DFT results

Calculations on trigonal CoPtNiSi₆ (No. 156) with PBEsol yield a formation enthalpy of -0.52 eV atom⁻¹.
Calculations on cubic SrCaNb₂O₆ (No. 225) with rSCAN (remark: doubtful: it includes the strain energy of another functional's geometry) yield a formation enthalpy of -3.09 eV atom⁻¹.
Calculations on Sn3Ge7 (R3m) with AM05 (remark: doubtful: it includes the strain energy of another functional's geometry) yield a formation enthalpy of 0.05 eV atom⁻¹.
With MACE-MPA-0 (machine-learned potential), we obtain for tetragonal CaPd₂As₂ (No. 139) a formation enthalpy of -0.75 eV atom⁻¹.
Calculations on cubic ordered MgTe₀.₂₅Se₀.₇₅ (No. 215) with PBEsol+D3 yield a formation enthalpy of -1.11 eV atom⁻¹.
Calculations on Ga2AlN2Sb (Imm2) with PBEsol yield a formation enthalpy of -0.27 eV atom⁻¹.
With PBEsol, we obtain for monoclinic Ni₃Cu₃Sn₂ (No. 6) a formation enthalpy of -0.12 eV atom⁻¹.
Calculations on hexagonal BiSb (No. 194) with PBEsol yield a formation enthalpy of 0.08 eV atom⁻¹.
Calculations on monoclinic ordered In₀.₇₅Ga₀.₂₅Sb (No. 6) with MACE-MPA-0+D3(BJ) (machine-learned potential) yield a formation enthalpy of -0.06 eV atom⁻¹.
Calculations on RuCoNi (I4mm) with PBEsol yield a formation enthalpy of 0.14 eV atom⁻¹.
Calculations on rhombohedral ScAl₃O₆ (No. 148) with PBEsol yield a formation enthalpy of -3.21 eV atom⁻¹.
Calculations on Cs2SiCl3I3 (R3m) with rSCAN (remark: doubtful: it includes the strain energy of another functional's geometry) yield a formation enthalpy of -1.40 eV atom⁻¹.
Calculations on trigonal CuFe₅Se₆ (No. 164) with RPBE (remark: doubtful: it includes the strain energy of another functional's geometry) yield a formation enthalpy of 0.06 eV atom⁻¹.
With PET-OMat-S (machine-learned potential), we obtain for hexagonal LaNi₃Pb₂ (No. 191) a formation enthalpy of -0.02 eV atom⁻¹.
With LDA, we obtain for trigonal NbMoS₃Se (No. 156) (remark: doubtful: it includes the strain energy of another functional's geometry) a formation enthalpy of -1.12 eV atom⁻¹.
Calculations on tetragonal Fe₂TiO₄ (No. 141) with PBE+U yield a formation enthalpy of -2.39 eV atom⁻¹. Experimentally, Fe2TiO4 (spinel, Fd-3m) has a formation enthalpy of -1501.2 kJ/mol (298 K).
Calculations on monoclinic Al₄Sb₃Bi (No. 8) with PET-OMat-S (machine-learned potential) yield a formation enthalpy of -0.08 eV atom⁻¹.
With PET-OMat-S (machine-learned potential), we obtain for trigonal Mg₆S₅Te (No. 156) a formation enthalpy of -1.30 eV atom⁻¹.
Calculations on rhombohedral Ni₂SbVO₆ (No. 146) with PBE+U yield a formation enthalpy of -1.82 eV atom⁻¹.
With PET-OMat-S (machine-learned potential), we obtain for rhombohedral CaNi₄S₈ (No. 166) (remark: not the ground state) a formation enthalpy of -0.47 eV atom⁻¹.
With PBEsol, we obtain for WSnS4 (P-6m2) (remark: doubtful: it includes the strain energy of another functional's geometry) a formation enthalpy of -0.40 eV atom⁻¹.
Calculations on monoclinic Pb₆SeTe₅ (No. 10) with LDA (remark: doubtful: it includes the strain energy of another functional's geometry) yield a formation enthalpy of -0.35 eV atom⁻¹.
With PBE, we obtain for trigonal Sc₃YIn₂Ga₃Sb₉ (No. 157) (remark: doubtful: it includes the strain energy of another functional's geometry) a formation enthalpy of -0.29 eV atom⁻¹.
With LDA, we obtain for trigonal IrCo₂ (No. 164) (remark: doubtful: it includes the strain energy of another functional's geometry) a formation enthalpy of 0.11 eV atom⁻¹.